Simulation summary

crystal, space group, system, theory, vacancy-induced change in total magnetic moment [μB]
CrUO4, Pbcn, neutral O vacancy, r²SCAN+U, 2